Computed values

When the gas-phase reaction Mo(OtBu)6 → Mo(OtBu)5 + OtBu is calculated with a collision-limit estimate on ωB97M-V//PBE0-D3(BJ) (remark: not checked against measurements), the log10 of an upper bound on the high-pressure rate constant in s⁻¹ (200 °C) is 1.3, the log10 of an upper bound on the high-pressure rate constant in s⁻¹ (300 °C) is 4.8 and the log10 of an upper bound on the high-pressure rate constant in s⁻¹ (400 °C) is 7.2. We ran a collision-limit estimate on ωB97M-V//PBE0-D3(BJ) on the gas-phase reaction Ti(tBu)(NMe2)3 → Ti(NMe2)3 + tBu (remark: not checked against measurements; unsure, as CCSD(T) disagrees) and found that its log10 of an upper bound on the high-pressure rate constant in s⁻¹ (200 °C) is -3.1, its log10 of an upper bound on the high-pressure rate constant in s⁻¹ (300 °C) is 1.0 and its log10 of an upper bound on the high-pressure rate constant in s⁻¹ (400 °C) is 3.8.